First-principles data

With DFT-PBE, we obtain for the (001) surface of molybdenum (Mo) (11.0 Å thick) (remark: doubtful: it includes the strain energy of another functional's geometry) a surface energy per unit area of 3.29 J/m². In the lab, Mo (Im-3m) shows a mean surface energy of 1.96 J/m² (solid at melting point).
With revTPSS, we obtain for the point defect Nb_Ta in YTaW₄ (F4̄3m, cubic) (1 out of 4) (remark: doubtful: it includes the strain energy of another functional's geometry) a substitution energy of 0.01 eV.
With MACE-MPA-0 (machine-learned potential), we obtain for the point defect Bi_Cd in Lu₂CdS₄ (I4₁/amd, tetragonal) (1 out of 4) a substitution energy of 1.48 eV.
With PET-OMat-S (machine-learned potential), we obtain for the ordered Hf₀.₅Ti₀.₅O₂ (100) surface (I4̄m2, tetragonal) (3.9 Å thick) a surface energy per unit area of 0.64 J/m².
Calculations on a neutral Ga vacancy in spinel ZnGa2O4 (Fd-3m) (28-atom cell) with WC yield a calculated max. energy gap near EF of 1.972 eV and a calculated energy of the lowest unoccupied state relative to the highest occupied state of 0.000 eV.
Calculations on the ordered Ga₀.₅Al₀.₅Sb (112̄0) surface (P3m1, trigonal) (6.6 Å thick) with DFT-r2SCAN yield a calculated bandgap of 0.66 eV.
Calculations on N substituting for O (site 2 of 4) in Ca2GeO4 (P21/c) (1 in 16) with DFT-HSE06 yield a calculated energy of the lowest unoccupied state relative to the highest occupied state of 2.593 eV, a total magnetic moment per cell of 1 Bohr magnetons and a largest on-site spin moment of 0.579 Bohr magnetons.
Calculations on the point defect Siᵢ⁰ in silicon-II (32-atom host supercell) with SCC-DFTB (tight binding) yield an average DOS within approximately ±0.4 eV of the Fermi level of 0.372 states/eV per atom.